- Co3P [P4/nmm]: r2SCAN density 7.80 g/cm³, energy above competing phases 18 meV/atom, cohesive energy 4.72 eV/atom, states at Fermi level 0.51 per eV per atom